{"formula": "monoclinic indium gallium zinc oxide (InGaZnO4)", "sg": "P2/m, #10", "case": "fluorine–magnesium complex (F_i–Mg_Zn), Ga and Zn ordered in rows, charge 0, spin 1/2, about C1 symmetry, nucleus: Ga with 4 O at 1.81 to 1.86 Å, 1.81 Å from the atom with the most spin", "xc": "hybrid DFT (HSE06)", "remark": "a lower, rearranged state exists", "CQ(⁶⁹Ga) [MHz]": -12.2, "EFG asymmetry parameter η": 0.83, "atomic spin population (Voronoi partitioning) [electrons]": -0.010, "s-orbital spin population in the atom's PAW sphere [electrons]": -0.005, "spin-up minus spin-down p occupation in the atom's PAW sphere [electrons]": -0.009, "Nd↑ − Nd↓ in the atom's PAW sphere [electrons]": 0.002}